Calculated properties

Crystal & Symmetry & Case & Functional & Result \\
\hline
alpha-Sr2CrO4 & I4/mmm & (001) surface, 18.8 Å film & PBEsol & mean distance to the closest neighbouring atom 2.081 angstrom; separation of the film's two opposite outermost atomic planes 16.43 angstrom; minimum atomic pair distance r$_{min}$ 1.876 angstrom \\
YSc$_2$N$_3$ (yttrium scandium nitride) & Cmcm, no. 63 & - & LDA & theoretical energy separation between the highest filled and lowest empty states 0.000 eV \\